First-principles data

| compound | case | theory | remark | result |
|---|---|---|---|---|
| Mg-doped (10$\bar{1}$3)[1$\bar{2}$10] symmetric tilt GB in hcp Ru | solute on the most highly compressed Ru site, 0.67 nm² of boundary per solute atom | r²SCAN | this method missed its lab check | E$_{seg}$ vs. substitutional solute in bulk Ru (E$_{seg}$ < 0: segregation favored) -0.37 eV |
| hydroxylated monoclinic HfO2(-111), with 2.3 terminal OH and 2.3 bridging OH per nm² | C atom (bonded to 3 H and B, and to Hf of the surface) of intact adsorbed BMe3, coverage 0.76 per nm² | HSE06 ΔSCF on r2SCAN+rVV10 geometries | its lab check passed, but had no case like this | BE(C 1s) relative to E$_{vac}$ of the surface prior to adsorption (single-line experimental calibration) 288.17 eV |